Computed values

Crystal  System  Functional  Remark  ¹⁷O quadrupolar coupling constant C_Q [MHz]
low-density amorphous structure of InGaZnO<sub>4</sub> at 4.75 grams per cubic centimetre  O atom (bonded to 1 In and 2 Ga; 2.84 Å from the defect) at interstitial H (charge -1; as H on metal; nearest metals Zn at 1.7 Å, In at 1.8 Å, Zn at 2.9 Å, In at 3.2 Å and Ga at 3.3 Å)  LAK on r²SCAN geometries  such values missed their lab check; a learned potential made the glass; usually not the lowest form at this charge  4.99